Calculated properties

Q: What does r²SCAN+rVV10 give for tetragonal (P4mm) PbTiO3(001) sandwiched between short-circuited Fe(001) electrodes (PbO-ended film 17 cation planes thick, bcc Fe electrodes in-plane matched to the film, abrupt single-domain, plane numbering increasing along P) (remark: not checked against measurements)?
A: The LDOS at E_F (cation plane 13) is 0.00091 per eV per cation, the LDOS at E_F (cation plane 14) is 0.011 per eV per cation, the LDOS at E_F (cation plane 15) is 0.019 per eV per cation, the LDOS at E_F (cation plane 16) is 0.33 per eV per cation and the LDOS at E_F (cation plane 17) is 0.26 per eV per cation.

Q: What does r²SCAN+rVV10 give for t-KNbO3(001) (space group P4mm) between Co-terminated CoAl(001) electrodes in short circuit (16 cation planes, lower termination NbO2, upper termination KO, CsCl-structured CoAl electrodes epitaxially strained to the film, no intermixing, single domain, P away from the lower interface, planes counted from the lower interface, from which P points away) (remark: not checked against measurements)?
A: The LDOS at E_F (cation plane 13) is 0.0054 per eV per cation, the LDOS at E_F (cation plane 14) is 0.0011 per eV per cation, the LDOS at E_F (cation plane 15) is 0.11 per eV per cation and the LDOS at E_F (cation plane 16) is 0.020 per eV per cation.